Calculated properties

DFT-r2SCAN predicts that As on In's site at the P core of the 90° Shockley partial in InP (F-43m) (Burgers vector 1/6⟨112⟩, line along ⟨110⟩, glide plane (111), core structure: glide set, with the double-period reconstruction, one defect per 16.7 Å of line) has a nearest-neighbor distance of As at the dislocation core, charge state 0 of 2.36 Å, a Loewdin partial charge of the arsenic atom at the dislocation core, for overall defect charge 0 of 0.26 e, a distance r from the core center, most stable site, charge state 0 of 2.5 Å and a Voronoi excess volume, before segregation, of its most favourable core site at charge 0 of -0.1 %.